First-principles data

Au4 Nb1, (0001)-oriented slab, thickness ≈ 12 Å, indexed as {111} in the underlying cubic cell, Ag substituted for the outermost Au; DFT-r2SCAN; work function 4.37 eV